With HSE06, we obtain for yttrium fluoroselenide (C2/m) a mean Se–neighbor distance (7 nearest neighbors) of 3.021 Å.